Calculated properties

Calculations on trigonal SnGe₅ (#156) with MS-B86bl yield a volume of 25.2 Å³ per atom.

With LDA, we obtain for ScAgCuSi (F-43m) a volume of 14.8 Å³ per atom.

With vdW-DF-C09, we obtain for rhombohedral In₂PbI₆ (#146) a volume of 38.0 Å³ per atom.

Calculations on ZnIn4Sb4S (R3m) with PBEsol yield a volume of 31.8 Å³ per atom.